Computed values

Within LDA on r2SCAN+rVV10 geometries, a freestanding HfO2 membrane with (100) faces and 8 cation layers, derived from the tetragonal P42/nmc polymorph (indexed on a 3.6 × 3.6 × 5.2 Å cell, with 1 × (O replaced by 2 Cl) on each face per 37 Å² cell) (remark: not checked against measurements) is found to have an energy of the crystal that it was cut from relative to the bulk monoclinic (P21/c) phase of 114.6 meV per cation.
a freestanding Hf0.5Zr0.5O2 membrane with (010) faces and 6 cation layers, derived from the centrosymmetric Pbcn polymorph (indexed on a 4.9 × 5.7 × 5.2 Å cell, Hf and Zr in alternate planes, with 1 H2O taken up on each face per 26 Å² cell) was studied in r2SCAN on r2SCAN+rVV10 geometries (remark: not checked against measurements), where its energy of the crystal that it was cut from relative to the bulk monoclinic (P21/c) phase equals 107.4 meV per cation.
a free-standing (101) film of 3 cation layers cut from polar orthorhombic (Pca21) ZrO2 (polar axis c, bare, faces named by its polarization as cut) was studied in HSE06 on r2SCAN+rVV10 geometries (remark: not checked against measurements), where its energy of the crystal that it was cut from relative to the bulk monoclinic (P21/c) phase equals 62.7 meV per cation.